Calculated properties

[RPBE//r2SCAN+rVV10] hydroxyl-covered (111) facet of bixbyite-structured Y2O3 carrying 3.1 bridged OH groups per square nanometer, after taking up 4.1 HCl per square nanometer, 1.94 nm² surface cell (remark: a rebuilt layer, which a real surface needn't reach): modification-induced vacuum level shift, measured against the potential deep inside the slab = 1.04 eV
[DFT (PBEsol)] β-Si3N4(10-10) with 4.5 NH2 and 4.5 NH per nm², band of the antisymmetric C-H stretch of CH3 bonded to N (the 2nd highest in wavenumber of 3 such; 4 modes per cell) at the reacting site after the step N-H* + Hf(NMe2)4 → N-Hf(NMe2)3* + HNMe2, 1.3 nm² cell (remark: not checked against measurements; the product may have lower forms; rough, from few k-points): infrared intensity per cell, sum of the two in-plane polarizations = 160 km/mol
[HSE06-D3(BJ)//r2SCAN+rVV10] amorphous-phase SiO2, θ(F) = 4.1 nm⁻², etch step (*O)SiF3 + CF3(g) → *OCF3 + SiF3(g) (CF3• breaking the last Si-O back bond, from the O side; once the site has reacted with 1 HF), bonded neighbors of one Si in the initial state: F (1.56 Å), F (1.56 Å), F (1.57 Å), O (1.60 Å), lateral cell area 1.45 nm² (remark: this method missed its lab check on barriers; includes a rearrangement after desorption; one patch of a glass that a learned potential made; one site of one small amorphous model; semilocal DFT tends to lower or remove radicals' barriers; the surface is metastable, as it has a lower form): effective barrier including desorption, defined as the largest rise from any state to a later state = 2.47 eV
[optB86b-vdW on r2SCAN geometries] AuAl2 (purple plague) in Fm-3m, Cu solute, Δμ_i ≤ 0 and vacancy E_f ≥ 0 as the only bounds on the rich limits, no limits from other compounds (remark: the same calculation in r2SCAN missed its lab check; this route is in doubt): equilibrium E_a for Al-vacancy-assisted diffusion from the ground-state site, Au-rich = 1.96 eV, equilibrium activation energy for diffusion by the Al vacancy mechanism, relative to its most stable site (Al-rich limit) = 4.03 eV
[DFT (r2SCAN)] Mo (molybdenum) in Im-3m, Mn_Mo-C_i pair, cell with 108 lattice sites, defect–defect distance 3.52 Å, 2 bridging host atoms, C 6-fold coordinated to Mo: change in relaxation volume upon pair formation = 0.2 Å3, maximum host-atom displacement = 0.38 Å, Bader charge on Mn = 0.28 e, closest Mn-Mo contact = 2.74 Å, off-center displacement of Mn = 0.03 Å, Bader charge on C = -1.50 e
[r2SCAN+rVV10] InGaZnO4 (amorphous, OH coverage 6.9 nm⁻²), reaction O-H* + SnBr4 → O-SnBr3* + HBr (first ligand exchange), 1.16 nm² supercell (remark: not checked against measurements; one patch of a glass that a learned potential made): E_ads before reaction (negative = bound) = -1.84 eV, overall reaction energy at the most favourable site found (isolated reactants → isolated products) = -0.67 eV
[DFT (r2SCAN)] a-InGaO (In:Ga = 3:1), In atom (bonded to 5 O; 2.76 Å from the defect) at interstitial H (charge -1; as H on metal; nearest metals In at 1.8 Å, In at 2.1 Å, In at 2.8 Å, In at 2.9 Å and In at 3.5 Å) (remark: such values missed their lab check, which had only other elements; a learned potential made the glass; usually not the lowest form at this charge): indium-115 quadrupolar coupling C_Q = -220 MHz, quadrupolar asymmetry = 0.59
[DFT (PBEsol)] P42/nmc-phase Hf0.5Zr0.5O2 whose cation sites are 12.5% Eu and whose O sites are 3.12% vacant, the vacancies compensating the dopant, 0 GPa, Hf14Zr14Eu4O62 quasirandom supercell, single configuration (remark: not checked against measurements; the tetragonal cell is distorted, and is tetragonal only on average; nearer to cubic than to tetragonal): ⟨ε_∞⟩ = 5.26
[rev-vdW-DF2] bare Ag(111), ordered monolayer of the carboxylic acid C12H24O3 (R-COOH → RCOO* + ½ H2, R = 11-hydroxyundecyl), 3.97 molecules per nm², 2 per cell (remark: this kind of calculation missed its lab check): monolayer height, measured from the uncoated surface's highest atom to the molecules' highest atom with H omitted = 12.4 Å
[RPBE on rescaled r2SCAN geometries] HfN (hafnium nitride) in Fm-3m, free-standing [111] nanowire (d = 0.43 nm), 10-atom Hf5N5 repeat unit, axial transport at 300 K (remark: not checked against measurements): ballistic conductance G_b with E_F shifted by -0.2 eV = 0.414 G₀, ballistic conductance G_b with E_F shifted by -0.1 eV = 0.0541 G₀, ballistic conductance G_b with E_F shifted by +0.1 eV = 0.0221 G₀, ballistic conductance G_b with E_F shifted by +0.2 eV = 0.395 G₀
[r2SCAN+rVV10] hydrogen-passivated Si(110) surface with one H per outermost Si atom, surface Si atom (bonded to 3 Si, and to O of the adsorbate; 2.0 Å below the adsorbate-free surface's top heavy atom) beside reacted H2O2 (split into 2 × OH (on Si)), areal coverage of 0.80 per square nanometer (remark: other products may be lower): r(Si-Si) = 2.34 Å, r(Si_surf–O_ads) = 1.66 Å
[transition-state theory on r2SCAN+rVV10] fluorinated silica glass (SiOF) at 7 at.% F (simulated as Si36F8O68), one Xe atom, at one cell's bottleneck, in a ring of 10 Si and 10 O atoms, centred 1.55 Å from the nearest atom of the undisturbed glass, closest contact Xe to F 2.80 Å (remark: not checked against measurements; the glass is a bond-switching model; uncertain by an order of magnitude or more; a real film may be far more permeable): log10 P at 25 °C for that cell (dilute-gas permeability P in mol/(m·s·Pa)) = -50.6, log10 P at 200 °C for that cell (dilute-gas permeability P in mol/(m·s·Pa)) = -37.3, log10 P at 400 °C for that cell (dilute-gas permeability P in mol/(m·s·Pa)) = -30.5, log10 P at 900 °C for that cell (dilute-gas permeability P in mol/(m·s·Pa)) = -23.6
[hybrid DFT (HSE06)] an O vacancy with added 2 H near the interface of amorphous La2O3 on amorphous SiO2, 6.0 Å into the amorphous SiO2 from interface 1 (remark: one site in one model; the passivant doesn't stay bonded at the defect): net magnetic moment (spin only) in charge state +2 = 0.00 Bohr magnetons
[PBE0-D3(BJ)//ωB97X-D3(BJ)] gas-phase reaction SiF4 + CH3SH → SiF3SCH3 + HF (remark: the same calculation in ωB97M-V missed its lab check on activation energies): enthalpy of activation at 298 K (singlet pathway, from separated reactants) = 134.7 kJ/mol
[HSE06 on r2SCAN geometries] amorphous indium gallium zinc oxide with an atomic ratio of In:Ga:Zn = 1:4:1, O atom (bonded to 3 Ga; 3.42 Å from the defect) at interstitial H (charge +1; as a hydroxyl; nearest metals Ga at 2.4 Å, Ga at 2.4 Å, Ga at 2.8 Å, Zn at 2.9 Å and Ga at 3.0 Å) (remark: such values missed their lab check; a learned potential made the glass): C_Q(¹⁷O) = -4.24 MHz
[TASK] N vacancy near the interface of SiO2 deposited on the polar faces of Al0.25Ga0.75N, 3.9 Å into the Al0.25Ga0.75N from interface 1, the metal face, (0001), of Al0.25Ga0.75N against SiO2, at a site bonded to 2 Al + 2 Ga (remark: one site in one model; includes a wider rearrangement of the stack; not converged with the cell's size; an unsure charge correction; the same calculation in HSE06 missed its lab check): +3/+1 trap level above the Al0.25Ga0.75N valence band edge = 0.07 eV
[G0W0@ωB97X-D3(BJ)//ωB97X-D3(BJ)] gaseous MoO2(NEt2), name: (diethylamido)dioxomolybdenum (remark: not checked against measurements): vertical ionization energy from occupied level 13 (counted from the HOMO, degenerate levels as one) = 14.3 eV, vertical ionization energy from occupied level 14 (counted from the HOMO, degenerate levels as one) = 14.3 eV, vertical ionization energy from occupied level 15 (counted from the HOMO, degenerate levels as one) = 15.2 eV, vertical ionization energy from occupied level 16 (counted from the HOMO, degenerate levels as one) = 16.4 eV, vertical ionization energy from occupied level 17 (counted from the HOMO, degenerate levels as one) = 16.8 eV, vertical ionization energy from occupied level 18 (counted from the HOMO, degenerate levels as one) = 19.9 eV
[RPBE//rev-vdW-DF2] Rh(C2H4)2_ad on the RhAl(110) facet terminated by both Al and Rh and already bearing AlCl at a surface density of 5.9 nm⁻², surface cell area 1.01 nm² (remark: the same calculation in rev-vdW-DF2 missed its lab check on clean surfaces): formation energy w.r.t. Rh(s) + CH4(g) + H2(g) = 4.61 eV, ΔΔE_ads vs. clean surface (positive = weaker binding) = 0.29 eV
[hybrid DFT (HSE06)] N-on-O substitution close to the Al2O3/GaN(0001) heterointerface, in a-Al2O3, 1.1 Å from interface 1 with the Ga face (0001) of GaN, bonded to 2 Al and 1 Ga (remark: one site in one model): net magnetic moment (spin only) in charge state +3 = 2 Bohr magnetons, d(N–O), shortest bond of the N atom, q = +3 = 1.233 Å, partial charge of the nitrogen atom from intrinsic atomic orbitals, charge state +3 = -0.07 e, maximum Hirshfeld spin moment on a single atom (N), charge state +3 = 1.16 Bohr magnetons
[optB86b-vdW] 5-layer stack of BN in Ab Ca Bc Cb Ba stacking, anion positions in capital letters, lowest atomic plane first (remark: not checked against measurements; this method probably binds layers somewhat too strongly): interlayer binding energy per interface = 25.50 meV Å⁻²
[DFT (r2SCAN)] a-InGaO (In:Ga = 1:1), O atom (bonded to 1 In and 2 Ga; 2.68 Å from the defect) at an O vacancy holding one H (charge -1; as H on metal; the missing O was bonded to 3 In and 1 Ga; nearest metals Ga at 1.9 Å, In at 2.4 Å, In at 2.6 Å, In at 2.7 Å and In at 3.1 Å) (remark: such values missed their lab check; a learned potential made the glass; it may ionize in a larger cell; metals trap two of the electrons, and in HSE06 such forms are almost never as stable as charge +1; includes a lasting rearrangement of the glass): C_Q(¹⁷O) = 5.95 MHz, quadrupolar asymmetry = 0.33
[r2SCAN on HSE06 geometries] wurtzite AlN in P63mc, Sr on Al's site, charge +2, spin 3/2, about Cs symmetry (remark: the ground state is unsure): total spin population on the Al atoms = -0.01 electrons, total spin population on the N atoms = 2.87 electrons, total spin population on the Sr atoms = 0.15 electrons
[harmonic transition-state theory on optB88-vdW//rev-vdW-DF2] decomposition of surface-bound CH3NH2 to surface-bound CH2NH2 and hydrogen adatom on Pt(111) (remark: the same calculation in rev-vdW-DF2 missed its lab check on barriers): base-10 logarithm of the forward reaction rate constant in s⁻¹ at 200 °C = 1.2, base-10 logarithm of the forward reaction rate constant in s⁻¹ at 300 °C = 3.1, base-10 logarithm of the forward reaction rate constant in s⁻¹ at 400 °C = 4.4, log10 of the reverse rate constant in s⁻¹ at 300 °C, per site at unit coverages = 3.1, base-10 logarithm of the reactive sticking coefficient at 300 °C = -1.9
[r2SCAN+rVV10] WF6 on F/H-terminated GaN(10-10) (one F atop every surface Ga, one H atop every surface N), adsorbed without dissociation, 1.01/nm² (remark: not checked against measurements): adsorption energy (negative if bound) = -0.50 eV
[r2SCAN+rVV10//rev-vdW-DF2] reaction SiH3N(CH3)2* → N(CH3)2* + SiH3* on Si-terminated NiSi2(111) precovered with 3.5 N(CH3)2 per nm², surface cell area 1.15 nm² (remark: the same calculation in rev-vdW-DF2 missed its lab check on clean surfaces' barriers; the layer rearranges into a higher form than its reference, and a lower one may exist): E_TS − E_IS, with the adsorbed reactant as initial state = 1.37 eV, energy of the activated complex relative to the reactant in the gas phase = 0.88 eV
[HSE06 on r2SCAN geometries] SnO2 (tin dioxide) in P42/mnm, (110) cleavage, rutile structure, cleaved between atomic layers 0.75 Å apart, both surfaces O-terminated (remark: not checked against measurements): Griffith work of fracture after relaxation in a 1×1 in-plane cell (both fracture surfaces together) = 2.48 J/m2
[DFT (r2SCAN)] 4H-silicon carbide, B_C defect, C(k) site, total magnetization 1 μ_B (q = 0) and 0 μ_B (q = -1) (remark: from an extrapolated curve; such values missed their lab check): reorganisation energy λ for q = 0, starting at the q = -1 equilibrium geometry = 0.26 eV, Huang-Rhys parameter for charge state 0, from the relaxed geometry of charge state -1 = 3.9
[HSE06 on r2SCAN geometries] amorphous indium gallium zinc oxide with an atomic ratio of In:Ga:Zn = 1:1:2, O atom (bonded to 1 In, 1 Ga and 2 Zn; 2.93 Å from the defect) at interstitial H (charge +1; as a hydroxyl; nearest metals Zn at 2.4 Å, In at 2.6 Å, In at 2.7 Å, Zn at 2.9 Å and Zn at 3.0 Å) (remark: such values missed their lab check; a learned potential made the glass): C_Q(¹⁷O) = 4.73 MHz
[G0W0 from r2SCAN + r2SCAN relaxation energies] rhombohedral perovskite lanthanum aluminate, C_i defect (remark: r2SCAN misplaces the host's 4f levels; a lower state may be missing; an unsure finite-size correction; a charge may not be stable; the host's gap may be too narrow; not converged with the cell's size; not checked against measurements): E(4+/3+) - E_VBM = 2.82 eV
[r2SCAN+rVV10] N diffusion in bulk Ir (remark: the same calculation in r2SCAN missed its lab check): substitutional N energy relative to the most stable N site there = 0.97 eV, relative stability of the N interstitial (energy above the lowest-energy N state there) = 0.00 eV
[DFT (r2SCAN)] amorphous In-Ga-Zn oxide (In:Ga:Zn = 4:1:1), O atom (bonded to 2 In and 1 Ga; 3.11 Å from the defect) at an O vacancy (charge +2; the missing O was bonded to 2 In, 1 Ga and 1 Zn; nearest metals Zn at 2.2 Å, Ga at 2.3 Å, In at 2.5 Å, In at 2.5 Å and Ga at 3.2 Å) (remark: such values missed their lab check; a learned potential made the glass; includes a lasting rearrangement of the glass): C_Q(¹⁷O) = 5.45 MHz, quadrupolar asymmetry = 0.33
[DD-PBE0 on HSE06 geometries] m-zirconia, W_Zr defect, +1 charge state, S = 1/2, symmetry close to C1: total spin population on the O atoms = 0.21 electrons, total spin population on the W atoms = 0.75 electrons, total spin population on the Zr atoms = 0.04 electrons